Computed values

Compound	Symmetry	Case	Method	E_int of the pair (< 0 for attraction) [eV]
Si6CN7	Pm	close pair	PET-OMat-S (machine-learned potential)	-0.097